First-principles data

Crystal & Space group & System & Functional & Remark & Result \\
\hline
Te$_2$Ti$_3$ & I4/mmm, No. 139 & 2D slab, 1 ML & r2SCAN+rVV10 & - & DOS near E$_F$ (about ±0.2 eV) 0.760 states/eV per atom \\
Au$_4$InZn$_3$ & P4/mmm, No. 123 & neutral gold vacancy defect, 32-atom supercell, elemental reference states & DFT-PBEsol & - & ΔE$_f$ 0.36 eV \\
Sn$_2$Sr$_3$Zn$_2$ & Immm, No. 71 & neutral strontium vacancy defect (12-fold site), 35-atom supercell, elemental reference states & r2SCAN+SOC & - & ΔE$_f$ 3.25 eV \\
Fe$_5$Pd$_2$Pt$_3$ & P4/mmm, No. 123 & - & DFT-r2SCAN & - & lowest zone-centre optic mode frequency (negative when imaginary) 43.03 cm-1 \\
NbSe$_4$TaTe$_4$Zr$_2$ & C2/m, No. 12 & - & BEEF-vdW & doubtful: it includes the strain energy of another functional's geometry & heat of formation -0.83 eV/atom \\
Hf2ZrTiN4 & R-3m & - & DFT-PBEsol & - & DOS near E$_F$ (about ±0.2 eV) 0.334 states/eV per atom; G$_{VRH}$ 175.7 GPa; Hill-averaged Young's modulus 434.9 GPa; elastic constant C$_{11}$ 498.7 GPa; elastic constant C$_{12}$ 144.0 GPa; elastic constant C$_{13}$ 185.8 GPa \\
RuSe2 & Pa-3 & (001) surface, 9.0 Å film & HSE06@PBE & - & ionization potential (IP) 5.50 eV \\
Cu$_7$Ni$_2$ & P$\bar{6}$2m, No. 189 & - & DFT-HSE06 & - & heat of formation 0.11 eV/atom \\
WB2 & R-3m & (11-20) surface, 11.7 Å film & DFT-HSE06 & doubtful: it includes the strain energy of another functional's geometry & surface energy γ 3.70 J m-2 \\
BiCaO$_3$ & R3, No. 146 & - & DFT-HSE06 & - & calculated widest gap in the density of states around E$_F$ 3.195 eV; calculated ε(lowest unoccupied) − ε(highest occupied) 3.195 eV \\
Al$_2$NbTa$_2$W$_3$ & C2, No. 5 & - & PET-OMAD-S (machine-learned potential) & - & mean atomic volume 16.1 A^3/atom \\
Li7TaO6 & R3 & Sn substituting for Li (site 1 of 3), 1 in 14 & DFT (LDA) & - & total magnetic moment per cell 1 μ_B; maximum site-projected spin moment 0.129 μ_B \\